Q: What does r²SCAN give for AgGaS$_2$ (P3m1, trigonal) (+3% axial strain in the [11$\bar{2}$0] direction)?
A: The hole effective mass (harmonic mean over directions) is 0.598 m_e, the elastic strain energy is 2.858 meV atom⁻¹ and the uniaxial stress (+ tensile, − compressive) is 1.587 GPa.